Within HSE06@PBE, In2AlN3 (#156) is found to have a theoretical minimum direct band gap of 1.225 eV.
CsRbGe2Cl6 (Pm) (-0.8% uniaxial strain along [100]) was studied in HSE06 hybrid DFT, where its theoretical minimum direct band gap equals 4.654 eV.
Within HSE06@PBE, Ba2CaWS6 (I4/m) (+2% biaxial strain in the (100) plane) (remark: doubtful: the step to a band edge, which was taken from another method's bands, may not hold here) is found to have a theoretical minimum direct band gap of 1.236 eV.
Na4TeO5 (#2) was studied in PBE0@PBE, where its theoretical minimum direct band gap equals 4.487 eV.
Within DFT (PBE), an ultrathin sheet of ZrAsBr (+2.4% uniaxial strain in its plane, at right angles to a shortest lattice vector, other dimensions held) is found to have a theoretical minimum direct band gap of 1.717 eV.
Within DFT-LDA, K3TaNb2O9 (#65) (+1% uniaxial strain along [010]) is found to have a theoretical minimum direct band gap of 1.822 eV.
Within HSE06@PBE, ordered W0.5Mo0.5O3 (#99) is found to have a theoretical minimum direct band gap of 1.804 eV.
Ba4Zr2SnPbO12 (#139) (+2.25% shear strain between [110] and [001]) was studied in r2SCAN meta-GGA, where its theoretical minimum direct band gap equals 1.828 eV.
An ultrathin sheet of ordered GaTe0.5Se0.25S0.25 was studied in PBE0@PBE, where its theoretical minimum direct band gap equals 2.426 eV.
Within LAK, wurtzite MgSe (#186) is found to have a theoretical minimum direct band gap of 3.734 eV. As measured, MgSe (zinc blende, F-43m) has a band gap of 4.05 eV (300 K).
An ultrathin sheet of InSbSe2Te was studied in HSE06 hybrid DFT, where its theoretical minimum direct band gap equals 1.640 eV.
Pb2BiTaO6 (Amm2) was studied in DFT (PBE), where its theoretical minimum direct band gap equals 1.886 eV.
Within r²SCAN+D3(BJ), ordered InTe0.5Se0.5 (#156) is found to have a theoretical minimum direct band gap of 0.573 eV.
A sheet of AlPN2 (+1.6% biaxial strain in its plane) was studied in DFT (PBE), where its theoretical minimum direct band gap equals 1.881 eV.
calcite-type ZnCO3 was studied in DFT (PBEsol), where its theoretical minimum direct band gap equals 4.607 eV.
Within DFT (PBEsol), HfZrO4 (P-4m2) (at 4 GPa) is found to have a theoretical minimum direct band gap of 4.337 eV.